Simulation summary

r²SCAN+SOC gives a sheet of 1T-TiSSe (P3m1) (5 layers) a density of states at the Fermi level of 0.136 states/eV per atom. r2SCAN gives a (001)-oriented BaSnGe<sub>2</sub> surface (Cmcm) (thickness t = 7.8 Å) (remark: doubtful) a density of states at the Fermi level of 0.112 states/eV per atom. optB88-vdW predicts that a sheet of WMoTe4 (Pm) (1 layer) has a density of states at the Fermi level of 0.195 states/eV per atom. LDA predicts that the (110) surface of Ag (Fm-3m) (7.2 Å film) has a density of states at the Fermi level of 0.266 states/eV per atom. PW91 predicts that a (010)-oriented TiMo surface (Cmmm) (thickness t = 11.7 Å) has a density of states at the Fermi level of 1.171 states/eV per atom. r2SCAN predicts that a (010) film of TaTiSi2 (about 10 Å thick (on the ordered crystal's own axes), with V for the outermost Ta) has a density of states at the Fermi level of 0.333 states/eV per atom, a DOS spin polarization near E<sub>F</sub> of -10.85 % and a largest atomic spin magnetic moment of 1.976 Bohr magnetons. revPBE gives a (11-20)-oriented TaMoCN surface (P3m1) (thickness t = 7.3 Å) (remark: doubtful) a density of states at the Fermi level of 0.326 states/eV per atom. r²SCAN+SOC gives a (010)-oriented HfTiGe<sub>2</sub> surface (P2<sub>1</sub>/m) (thickness t = 11.4 Å) a density of states at the Fermi level of 0.456 states/eV per atom. WC predicts that a (110)-oriented B2 MgSc surface (thickness t = 10.1 Å) has a density of states at the Fermi level of 1.697 states/eV per atom. LDA predicts that a thin film exposing the (001) face of W<sub>2</sub>Re (around 13 Å thick, {110} surface in the parent cubic setting, substitutional Nb on the outermost W sites) has a density of states at the Fermi level of 0.854 states/eV per atom. r2SCAN predicts that a (0001)-oriented TiGe surface (P6<sub>3</sub>/mmc) (thickness t = 15.2 Å) has a density of states at the Fermi level of 0.298 states/eV per atom. PBE gives the (110) surface of Co (Fm-3m) (5.0 Å film) a density of states at the Fermi level of 1.160 states/eV per atom, a DOS spin polarization near E<sub>F</sub> of -70.08 % and a largest atomic spin magnetic moment of 1.863 Bohr magnetons. PBE+D3(BJ) gives ZrTiSe4 (P2/m) a density of states at the Fermi level of 0.208 states/eV per atom. LDA gives an ultrathin sheet of TaSnSe<sub>4</sub> (P2/m) (2-layer) a density of states at the Fermi level of 0.440 states/eV per atom. PBE predicts that a (0001)-oriented Li<sub>2</sub>AgGe surface (R-3m) (thickness t = 14.4 Å) has a density of states at the Fermi level of 0.151 states/eV per atom. PBEsol predicts that the (100) surface of TiWO4 (P-421m) (9.6 Å film) has a density of states at the Fermi level of 0.374 states/eV per atom. r²SCAN+rVV10 gives the (010) surface of Ni2GeSi (Pmc21) (11.2 Å film) (remark: doubtful) a density of states at the Fermi level of 0.540 states/eV per atom. PW91 gives hexagonal tungsten mononitride (P-6m2) a density of states at the Fermi level of 0.512 states/eV per atom and an average v<sub>F</sub> of 7.034 10⁵ m/s. PBEsol gives a (10-10)-oriented surface of LuS (lutetium monosulfide) (P6<sub>3</sub>/mmc) (thickness t = 15.7 Å) a density of states at the Fermi level of 0.709 states/eV per atom. PW91 predicts that a (110)-oriented B2 CoFe surface (thickness t = 16.1 Å) has a density of states at the Fermi level of 0.612 states/eV per atom, a DOS spin polarization near E<sub>F</sub> of -50.78 % and a largest atomic spin magnetic moment of 2.891 Bohr magnetons. PBEsol gives a (110)-oriented Mn<sub>2</sub>GaAl surface (Pmmm) (thickness t = 13.0 Å) (remark: doubtful) a density of states at the Fermi level of 0.664 states/eV per atom and a DOS spin polarization near E<sub>F</sub> of -48.18 %. LDA gives RuCo<sub>2</sub> (P-3m1) (remark: not the ground state) a density of states at the Fermi level of 1.439 states/eV per atom, an average v<sub>F</sub> of 3.284 10⁵ m/s, a DOS spin polarization near E<sub>F</sub> of -16.99 % and a largest atomic spin magnetic moment of 1.189 Bohr magnetons. PBE gives a (11-20)-oriented PbSi<sub>9</sub> surface (R3m) (thickness t = 7.9 Å) a density of states at the Fermi level of 0.261 states/eV per atom. PBE predicts that a (110) film of WGeSi (about 14 Å thick, with Ti for the outermost Ge) has a density of states at the Fermi level of 0.708 states/eV per atom, a DOS spin polarization near E<sub>F</sub> of -27.98 % and a largest atomic spin magnetic moment of 0.307 Bohr magnetons. PBE predicts that HfFeSe (F-43m) has a density of states at the Fermi level of 0.085 states/eV per atom and an average v<sub>F</sub> of 2.111 10⁵ m/s. PBE predicts that D019 Mg<sub>3</sub>Cd has a density of states at the Fermi level of 0.393 states/eV per atom. r2SCAN gives a (010)-oriented surface of TiSi<sub>2</sub> (titanium disilicide) (Immm) (thickness t = 5.1 Å) a density of states at the Fermi level of 0.743 states/eV per atom. PBE+D3(BJ) gives an ultrathin sheet of CdSiS<sub>3</sub> (P3m1) (2-layer) a density of states at the Fermi level of 0.314 states/eV per atom. PBE gives γ-elemental iron (remark: not the ground state) a density of states at the Fermi level of 1.402 states/eV per atom, an average v<sub>F</sub> of 3.913 10⁵ m/s, a DOS spin polarization near E<sub>F</sub> of 14.89 % and a largest atomic spin magnetic moment of 1.036 Bohr magnetons. Experimentally, it has an ordered moment of 0.7 μB (γ, for Fe, neutron diffraction). rVV10 gives a (010)-oriented CaHfSi<sub>2</sub> surface (Amm2) (thickness t = 6.0 Å) a density of states at the Fermi level of 0.845 states/eV per atom. r²SCAN+D3(BJ)-ATM predicts that TiSnS<sub>2</sub>Se<sub>2</sub> (Pm) has a density of states at the Fermi level of 0.195 states/eV per atom. PBE gives a (100)-oriented PtNiGe<sub>2</sub> surface (Pmn2<sub>1</sub>) (thickness t = 7.3 Å) a density of states at the Fermi level of 0.460 states/eV per atom.